1. gas-phase reaction WO2Cl2 + SiH4 → WO2HCl + SiH3Cl: transition-state theory on r2SCAN-D4//PBE0-D3(BJ) (remark: not checked against measurements) log10 of the rate per molecule in s⁻¹ under 100 Pa of the co-reactant (200 °C) -8.6, log10 of the rate per molecule in s⁻¹ under 100 Pa of the co-reactant (300 °C) -6.6, log10 of the rate per molecule in s⁻¹ under 100 Pa of the co-reactant (400 °C) -5.2
2. gaseous AlMe(PH3), name: methyl(phosphine)aluminium: r2SCAN-D4//ωB97X-D3(BJ) (remark: not checked against measurements; more diffuse functions might bind the anion more; the ion is at best metastable) adiabatic electron affinity 0.43 eV, anion vertical detachment energy 0.55 eV
3. CoSi2, (5 5 3) facet, structure: fluorite (C1), reconstruction: none, vicinal to: (111), terrace termination: full Si-Co-Si layer, edge termination: third lowest in PBEsol energy at mid-range μ, least coordinated atom: Co (CN 4), Si deficiency relative to bulk and terraces: 1 per period: PBEsol (remark: not checked against measurements) work function 4.81 eV
4. zinc–oxygen bond breaking in Zn(OH)(H2O)2–OGa(OH)2(H2O) on reaction with HCl in water (cluster model of an oxide of indium, gallium, zinc or tin, for example IGZO or ITO), 3 additional explicit water molecules, 1 M preassociated etchant, incoming ligand binds to the metal first: ωB97M-V/C-PCM//B3LYP-D4 (remark: this method missed its lab check; the change with temperature is unreliable; the metal has fewer neighbors than in many solids, so may react far more easily than its film; the metal may hold too few waters; ωB97M-V's barriers on metals are below measured ones; forms with a further bridge, which can be much lower, were left out) log10 of the Eyring rate per bond in s⁻¹ (80 °C, 1 mol/L of preassociated etchant) 9.7
5. AlMe3 adsorbed on bare rutile GeO2(110), coverage 0.93 per nm², intact: rev-vdW-DF2//r2SCAN+rVV10 (remark: not checked against measurements; the gap nearly closes, so it's sensitive to the cell and method; depends on the slab's thickness; counts from the monomer, though the vapour can be largely dimers; at best metastable, as a reacted form is lower in r2SCAN+rVV10) adsorption energy (negative if bound) -1.11 eV
6. isolated Ar atom on unsupported monolayer WS2 (1H phase) with one upper-surface S vacancy: RPBE-D3(0) on r2SCAN+rVV10 geometries (remark: r2SCAN+rVV10 missed its lab check on the few such cases measured) adsorption energy (in its physisorption well on the upper side, negative if bound) -0.159 eV
7. F on O's site in a stack of monoclinic HfO2(010) between TiN(001) electrodes with 7.5 more O per nm², 1.6 Å from the electrode's outer plane at interface 1, at a site bonded to 1 Hf + 1 Ti, 9.4×10¹³ per cm²: PBEsol (remark: one site in one model; not checked against measurements) formation energy at the electrode's Fermi level (against F2 molecules and O2 molecules) -1.12 eV
8. β-Si3N4(0001) with mixed OH/NH termination (6.0 and 6.0 groups per nm², respectively), reaction O-H* + MoO2Br2 → O-MoO2Br* + HBr, 1.50 nm² periodic slab model: r2SCAN+rVV10 (remark: the slab has a lower form) Bader charge of the reacting O atom at the transition state -1.37 e, Bader charge of the reacting H atom at the transition state 0.43 e, Bader charge of the reacting Mo atom at the transition state 2.49 e, Bader charge of the reacting Br atom at the transition state -0.49 e
9. beta1-ZnPd: r2SCAN (remark: not checked against measurements) Fermi surface area summed over both spins 28.0 Å⁻², mean Fermi velocity 12.3 ×10⁵ m/s, density of states at the Fermi level 0.203 states/(eV atom)
10. interstitial O in amorphous In2O3, at a site where it rests at charge 0 as a peroxide ion, with O bonded to In at 2.16 Å, In at 2.22 Å, and O bonded to In at 2.11 Å, In at 2.33 Å, In at 2.53 Å: HISS (remark: a learned potential made the glass; not checked against measurements, and a related check on crystals missed; a single hole may be bound too weakly; one site in one model) transition level below conduction band (0/-1) 0.09 eV, transition level below conduction band (-1/-2) 1.17 eV, transition level above valence band (0/-1) 2.83 eV, transition level above valence band (-1/-2) 1.75 eV
11. gaseous RuH2(CO)4, name: tetracarbonyldihydridoruthenium: PBE0-D3(BJ)//ωB97X-D3(BJ) (remark: not checked against measurements) vertical ionization energy 9.82 eV, adiabatic ionization energy (the cation is rearranged) 8.11 eV, adiabatic electron affinity 0.42 eV, anion vertical detachment energy 1.60 eV
12. diamond cubic Si (Fd-3m), Se on Si's site next to Sn on Si's site, charge +2, atom: Sn with 3 Si at 2.53 Å and 1 Se at 2.74 Å, part of the defect: r2SCAN ΔSCF (remark: such values missed their lab check, which had only other elements; one k-point can split like atoms by about 0.3 eV) core-level Sn 3d binding-energy shift (relative to Sn on Si's site at charge 0) 1.30 eV, initial-state part of the Sn 3d shift (relative to Sn on Si's site at charge 0) 1.27 eV, final-state (screening) part of the Sn 3d shift (relative to Sn on Si's site at charge 0) 0.03 eV
13. Ir(acac)3* on Ir(111) with 11.2 Al* per nm², 1.61 nm² cell, acac: acetylacetonate: r2SCAN+rVV10//rev-vdW-DF2 (remark: the same calculation in rev-vdW-DF2 missed its lab check on clean surfaces; the search may have missed a lower arrangement of the layer; it binds differently on the clean surface) change in adsorption energy from the clean surface (positive if weaker) 2.36 eV
14. the gas-phase dissociation CH2CN → CH2C + N, parent molecule: cyanomethyl radical: B2GP-PLYP-D3(BJ)//ωB97X-D3(BJ) (remark: not checked against measurements) bond dissociation energy at 0 K 6.47 eV
15. α-cristobalite SiO2(101) with 4.9 NH2 per nm², band of the N-C stretch of CH2 bonded to C and N (mixed with the N-C stretch of CH3 bonded to N; skeletal bend at Hf bonded to five N; 2 modes per cell) at the reacting site after the step N-H* + Hf(NEtMe)4 → N-Hf(NEtMe)3* + HNEtMe, 1.6 nm² cell: r2SCAN+rVV10 (remark: such values missed their lab check in r2SCAN+rVV10; one of several forms of this termination; the product may have lower forms) harmonic wavenumber of the band's lowest mode 1169 cm-1, harmonic wavenumber of the band's highest mode 1180 cm-1, harmonic wavenumber (as seen by a field normal to the surface) 1170 cm-1, harmonic wavenumber (as seen by a field parallel to the surface) 1175 cm-1
16. fluorinated m-HfO2(-111), F areal density 18.3 × 10¹⁴ cm⁻², ligand transfer F* + AlCl(CH3)2 → Cl* + AlF(CH3)2, which hands Cl to a top Hf atom (originally bonded to 5 F and 3 O), in-plane supercell area: 1.31 nm2: rev-vdW-DF2//r2SCAN+rVV10 (remark: r2SCAN+rVV10 missed its lab check on barriers; a lower path may exist; the starting site has a lower form; the surface is metastable, as it has a lower form) activation barrier (from the adsorbed state) 0.75 eV, transition-state energy (relative to the separated reactants) -0.41 eV, reverse barrier (from the adsorbed products) 0.32 eV
17. aqueous cleavage of the Si-F bond of Si(OSiH3)2(OH)-F (a cluster model of fluorinated SiO2) by OH⁻, 1 M etchant, 3 more waters treated explicitly, associative channel: DLPNO-CCSD(T)/CBS//B3LYP-D4 plus ωB97M-V/SMD solvation (remark: this method missed its lab check) Gibbs energy of the reactant complex relative to the separated reactants (25 °C) -28.9 kJ/mol, Gibbs energy of the first transition state relative to the separated reactants (Si-O forms and 2 H transfers, 25 °C) 41.6 kJ/mol, Gibbs energy of the intermediate relative to the separated reactants (adduct, 25 °C) -22.3 kJ/mol, Gibbs energy of the second transition state relative to the separated reactants (Si-F breaks, 25 °C) -9.0 kJ/mol, Gibbs energy of the product complex relative to the separated reactants (25 °C) -26.4 kJ/mol
18. a-InGaZnO4 (low density, 4.75 g/cc), O atom (bonded to 1 In, 1 Ga and 1 Zn; 3.80 Å from the defect) at an O vacancy holding two H (charge +2; as one H on metal and a hydroxyl; the missing O was bonded to 1 In and 3 Zn; nearest metals Zn at 1.9 Å, In at 1.9 Å, Zn at 2.0 Å, Zn at 3.1 Å and Zn at 3.2 Å): r2SCAN (remark: such values missed their lab check; a learned potential made the glass) quadrupole coupling C_Q of ¹⁷O 4.20 MHz, field-gradient asymmetry η 0.36
19. porous organosilicate glass (SiCOH) with two methyl groups to three Si (modelled as Si27C18O45H54), reaction Si-O + H2O → Si-OH + H-O of one molecule with one Si-O bond, at one 1.63 Å bond picked for a low product, with the attacked Si bonded to 3 O and 1 C, and the leaving O to 2 Si at an angle of 160° to the bond: rev-vdW-DF2 on r2SCAN+rVV10 geometries (remark: barely checked against measurements; the glass is a bond-switching model; probably about 0.2 eV too low, to judge by coupled cluster on molecules) transition-state energy (relative to the free gas and the empty glass) 1.33 eV, activation barrier (from the molecule's lowest state beside the bond) 1.55 eV
20. an isolated pair of neutral Al and W atoms, lowest electronic state found, spin-unrestricted: scalar-relativistic ωB97M-V (remark: unlike r2SCAN's) net number of unpaired spins (1.1 Å apart) 1
21. Si3H8* → SiH3SiH2* + SiH3* on hex. MoSi2(10-11) (Si-term.): harmonic transition-state theory on optB88-vdW//rev-vdW-DF2 (remark: the same calculation in rev-vdW-DF2 missed its lab check on barriers; a bond is so stretched that an adsorbate may be little more than its pieces; a lower path, on which other bonds change too, may exist; further bonds break past the saddle) log10 of the backward rate constant in s⁻¹ (300 °C, per site at unit coverages) -5.8
22. Rh(C2H4)F5 adsorbed on Al/Rh-terminated RhAl(110): optB88-vdW//rev-vdW-DF2 (remark: the same calculation in rev-vdW-DF2 missed its lab check; some starts fell apart, so it may be short-lived) formation energy (against Rh(s), CH4(g), HF(g) and H2(g)) 1.12 eV
23. H_O in a-InGaO (In:Ga = 2:1), site-averaged value: HSE06 (relaxed in HSE06) (remark: a learned potential made the glass; not checked against measurements; the RPA puts such levels lower in energy; leaves out sites that trap nothing, so probably too deep for the whole film; some of its traps are shallow in r2SCAN, and may ionise in a larger cell) transition level below conduction band (+1/-1) -1.01 eV, transition level below conduction band (+1/-1, after any downhill hop at each charge) -1.13 eV
24. hydroxylated m-ZrO2(-111) surface (4.5 bridging OH/nm²), reaction O-H* + HfCl4 → O-HfCl3* + HCl, 1.33 nm² periodic slab model: r2SCAN+rVV10 length of the new Hf-O bond in the product 1.86 Å
25. W(110) with 3.5 F per nm² on its terrace, etch step *WOF2 + *F → WOF3(g) (the W is an adatom, and takes F from the terrace), 1.13 nm² cell: RPBE//r2SCAN+rVV10 (remark: not checked against measurements; a higher saddle may lie on the way) activation barrier 0.64 eV, reverse barrier (from the adsorbed products) 0.81 eV
26. Si-O bond breaking by HF2⁻(aq) in a cluster model of hydrogen silsesquioxane (SiH(OSiH3)2-OSiH3), 3 further explicit waters, etchant at 1 mol/L: ωB97M-V/C-PCM//B3LYP-D4 (remark: this method missed its lab check) Gibbs energy of the reactant complex relative to the separated reactants (25 °C) 43.5 kJ/mol, Gibbs energy of the product complex relative to the separated reactants (25 °C) 17.2 kJ/mol
27. free pair of neutral bromine and silver atoms, zero of energy at infinitely separated atoms, lowest electronic state obtained: scalar-relativistic Hartree-Fock (remark: not checked against measurements) interaction energy (1.3 Å apart) 47.51 eV, interaction energy (1.4 Å apart) 30.63 eV, interaction energy (1.5 Å apart) 19.55 eV, interaction energy (1.6 Å apart) 12.16 eV, interaction energy (1.8 Å apart) 3.827 eV, interaction energy (2 Å apart) 0.084 eV
28. CCl2⁺ + CCl2 + 2e⁻ channel in electron ionization of gaseous C2Cl4, parent molecule: tetrachloroethylene: B2GP-PLYP-D3(BJ)//ωB97X-D3(BJ) (remark: this method's mean absolute error is over its lab check's limit) thermochemical threshold energy at 0 K 14.08 eV
29. aqueous-phase breaking of the Si-H bond of Si(OH)2F-H by the F⁻ ion, 1 M etchant, 3 more waters treated explicitly, associative channel: DLPNO-CCSD(T)/CBS//B3LYP-D4 plus ωB97M-V/SMD solvation (remark: this method missed its lab check) Gibbs energy of the reactant complex relative to the separated reactants (25 °C) 15.5 kJ/mol, Gibbs energy of the first transition state relative to the separated reactants (Si-F forms, 25 °C) 20.3 kJ/mol, Gibbs energy of the first intermediate relative to the separated reactants (adduct, 25 °C) 0.5 kJ/mol, Gibbs energy of the second transition state relative to the separated reactants (Si-H breaks, 25 °C) 82.6 kJ/mol, Gibbs energy of the second intermediate relative to the separated reactants (with the bond broken and a new group on the center, 25 °C) 67.6 kJ/mol, Gibbs energy of the third transition state relative to the separated reactants (2 H transfers, 25 °C) 71.0 kJ/mol
30. gas-phase dissociative ionization e⁻ + SiH3(OPh) → SiH2(OPh) + H⁺ + 2 e⁻: B2GP-PLYP-D3(BJ)//ωB97X-D3(BJ) (remark: not checked against measurements) thermochemical threshold energy at 0 K 17.43 eV
31. gas-phase reaction Ta(OEt)5 → Ta(OEt)4 + OEt: ωB97M-V//PBE0-D3(BJ) (remark: not checked against measurements) bond dissociation enthalpy at 298 K 428.8 kJ/mol, Gibbs energy of reaction at 298 K and 1 bar 363 kJ/mol, Gibbs energy of reaction at 500 K and 1 bar 317 kJ/mol, Gibbs energy of reaction at 700 K and 1 bar 272 kJ/mol
32. NbAl3 (I4/mmm), substitutional Ru on the Al site, Wyckoff position 2b (Al), D0_22 phase: r2SCAN relaxation volume (256-site supercell) 0.7 Å³, distance from the defect atom to the nearest Nb atom 2.74 Å, Bader charge of the Ru defect atom -1.80 e